Computed values

At the DFT-HSE06 level, Ca on Al's site next to Cl on O's site in α-Al2O3 in R-3c (charge +1, spin 1/2, about C1 symmetry, nucleus: Al with 6 O at 1.85 to 1.97 Å, 1.87 Å from the atom with the most spin) shows a net spin on the atom (in its Voronoi cell) of -0.005 electrons, a net s spin on the atom (in its PAW sphere) of -0.001 electrons, a net p spin on the atom (in its PAW sphere) of -0.003 electrons and a net d spin on the atom (in its PAW sphere) of -0.001 electrons.

According to HSE06 on r²SCAN geometries, an O atom (bonded to 4 Zn; 3.23 Å from the defect) at an O vacancy (charge 0; the missing O was bonded to 1 Ga and 3 Zn; nearest metals Ga at 1.5 Å, Zn at 1.6 Å, Zn at 2.7 Å, Zn at 2.8 Å and Zn at 3.1 Å) in gallium zinc oxide (amorphous, 1 Ga per 5 Zn) (remark: such values missed their lab check; a learned potential made the glass) has a quadrupole coupling C_Q of ¹⁷O of -1.77 MHz.

At the PBE0-D3(BJ)/SMD//B3LYP-D4 level, Si-Si bond oxidation in an aqueous medium with HO2⁻ as the oxidant (silicon represented by a Si(SiH3)F2-SiH3 cluster) (multistep oxidation in 1 M etchant with 6 extra explicit solvent waters) (remark: this method missed its lab check; another of the molecules may react from a side branch more easily) shows a Gibbs energy barrier at 25 °C (largest rise from the reactants or any minimum reached first) of 24.2 kJ/mol and a log10 of the Eyring rate per bond in s⁻¹ (25 °C, 1 mol/L of etchant) of 8.6.

According to ωB97X-D3(BJ), the transition state of the gas-phase oxidative addition RuCl2(CO)2 + CH3CH2I → Ru(C2H5)Cl2I(CO)2 (singlet path) has a C-I distance (breaking bond) of 2.49 Å, a C-I Mayer bond order (breaking bond) of 0.59, a Ru-C distance (forming bond) of 2.40 Å, a Ru-C Mayer bond order (forming bond) of 0.38, a Ru-I distance (forming bond) of 2.72 Å and a Ru-I Mayer bond order (forming bond) of 0.67.

At the DD-PBE0 on HSE06 geometries level, Ga on As's site next to S on As's site in zinc-blende GaAs in F-43m (charge +1, spin 1, about Cs symmetry) (remark: the ground state is unsure) shows a net spin on all the As atoms of 0.86 electrons, a net spin on all the Ga atoms of 1.14 electrons and a net spin on all the S atoms of 0.00 electrons.

At the B3LYP-D4/C-PCM level, the second transition state of Al-O bond rupture in the wet etching of Al2O3 by aqueous H2PO4⁻ (cluster model Al(OH)2(H2O)-OAl(OH)2(H2O)) (3 further explicit waters, etchant at 1 mol/L, a path on which the metal first binds the new group; at this point: Al-O breaks) shows a magnitude of the imaginary frequency of 68 cm-1.

At the DFT-PBEsol level, antimony cluster (n = 6) on a bare RuO2(110) substrate (energetically preferred 3D or upright adsorption geometry) (remark: the slab's magnetism may be an artefact) shows a shortest Sb-Sb distance within the cluster of 2.76 Å, a shortest distance to a surface O atom of 2.03 Å, a net Bader charge on the cluster of 3.13 e, a net Hirshfeld spin moment on the cluster of 0.0 μB and an adhesion energy against the free cluster frozen in this shape (positive if bound) of 8.53 eV.

According to HSE06-D3(BJ)//r²SCAN+rVV10, the reaction CBr4(g) → CBr3* + Br* (dissociative adsorption; CBr3 goes to the P atom and Br to the In atom) at two bonded surface atoms (bare In and bare P) on clean InP(110) (1.47 nm² cell) (remark: not checked against measurements) has an adsorption energy before reaction (negative if bound) of -0.86 eV and a reaction energy (from the separated reactants to the product) of -2.94 eV.

At the ωB97M-V/SMD//B3LYP-D4 level, the second intermediate in the aqueous cleavage of the Mo-O bond of MoO2(OH)-OMoO2OH (a cluster model of MoO3) by acetic acid (3 further explicit waters, etchant at 1 mol/L, a path on which the metal first binds the new group; at this point: with the bond whole and a new group other than water on the metal) shows a Mo-O Wiberg bond order (bond to the leaving group) of 0.92.

According to rev-vdW-DF2//r²SCAN+rVV10, a neutral Ge atom on C's site in H-covered (110) surface of diamond (1.07 nm² simulation cell) (remark: r2SCAN+rVV10 missed its lab check) has a segregation energy from the fifth atomic layer to the top atomic layer (negative if favourable) of -3.21 eV, a segregation energy from the fifth atomic layer to the second atomic layer (negative if favourable) of -1.16 eV, a segregation energy from the fifth atomic layer to the third atomic layer (negative if favourable) of -0.29 eV and a segregation energy from the fifth atomic layer to the fourth atomic layer (negative if favourable) of -0.06 eV.

At the HSE06 on r²SCAN geometries level, an In atom (bonded to 5 O; 3.14 Å from the defect) at interstitial H (charge +1; as a hydroxyl; nearest metals Ga at 2.5 Å, In at 2.7 Å, Zn at 2.8 Å, Ga at 3.1 Å and In at 3.1 Å) in amorphous In-Ga-Zn oxide (In:Ga:Zn = 3:2:1) (remark: such values missed their lab check, which had only other elements; a learned potential made the glass; includes a lasting rearrangement of the glass) shows a quadrupole coupling C_Q of ¹¹⁵In of 279 MHz.

At the RPBE//r²SCAN+rVV10 level, the reaction Zr(OCH3)* + 3 F* → Zr vacancy + ZrF3(OCH3)(g) at a top Zr atom (originally bonded to 6 F; already out on the surface, 6.4 Å from its lattice site) on surface-fluorinated monoclinic ZrO2(-111) (F coverage: 18.0 atoms/nm²) (reconstructed surface, 1.33 nm² cell) (remark: not checked against measurements; includes a rearrangement of the surface; the surface has many rebuilt forms, and lower ones may exist; the surface is metastable, as it has a lower form) shows a desorption energy of the etch product of -1.19 eV.

At the RPBE-D3//r²SCAN+rVV10 level, HCOOH on the Si(100)-(2×1):F surface, one F on every dimer atom (coverage 0.85 per nm², reacted: 1 of its O on 1 Si, its C on 1 Si, inserted into a surface bond, and in the surface 1 Si-Si bond opened) (remark: not checked against measurements; other products may be lower) shows a reactive adsorption energy from the gas (negative if exothermic) of -0.84 eV.

At the HSE06 on r²SCAN geometries level, the nearest metal to an H on metal at an O vacancy holding two H (charge +2) in In-Ga-Zn oxide (amorphous, 1:3:2 metal atomic ratio) (remark: such values missed their lab check; a learned potential made the glass; some sites include a lasting rearrangement of the glass) shows a size of the quadrupole coupling C_Q of ⁷¹Ga (mean over 7 sites where that is Ga) of 15.7 MHz, a size of the quadrupole coupling C_Q of ⁷¹Ga (lowest of 7 sites where that is Ga) of 7.9 MHz, a size of the quadrupole coupling C_Q of ⁷¹Ga (highest of 7 sites where that is Ga) of 27.7 MHz and a scatter (1σ) of the size of the quadrupole coupling C_Q of ⁷¹Ga (over 7 sites where that is Ga) of 6.6 MHz.

At the DFT-r2SCAN level, the Si-O pair (Si on Ru's site and interstitial O) in Ru in P63/mmc (96-site supercell) (remark: not checked against measurements; only an order of magnitude, with no vibrational entropy) shows a log10 of the equilibrium pairing constant (the pairs' concentration over the product of the lone atoms', all per host atom, in dilute solution at 100 °C) of 17.9 and a log10 of the equilibrium pairing constant (the pairs' concentration over the product of the lone atoms', all per host atom, in dilute solution at 400 °C) of 9.9.

According to ωB97M-V//ωB97X-D3(BJ), an intermediate of the gas-phase ligand exchange Ni(CH2CHCH2)Cp + Ga(CH3)3 → Ni(CH3)Cp + Ga(CH2CHCH2)(CH3)2 (singlet state, after bond formation but before bond cleavage) (remark: not checked against measurements) has an enthalpy at 298 K relative to the separated reactants of 32.1 kJ/mol.